{"formula": "La-Sc compound La2Sc3", "sg": "R-3m, no. 166", "xc": "PET-OMat-S (machine-learned potential)", "remark": "without LO-TO splitting", "highest-frequency Γ mode without LO–TO splitting [cm-1]": 185}